Calculated properties

The point defect Al_Si in 4H-SiC (P6₃mc) (4H polytype, charge 0, spin 1/2, on the hexagonal site of Si, about C1 symmetry, nucleus: C with 3 Si at 1.85 to 1.86 Å and 1 Al at 1.99 Å, 3.23 Å from the atom with the most spin) was studied in DD-PBE0 on HSE06 geometries (remark: the cell is far too small for this state; sensitive to the k-mesh), where its carbon-13 contact hyperfine coupling equals 4.64 MHz, its dipolar ¹³C hyperfine coupling constant T (A∥ = a_iso + 2T) equals 7.36 MHz and its spin density integrated over the atom's Voronoi cell equals 0.069 electrons.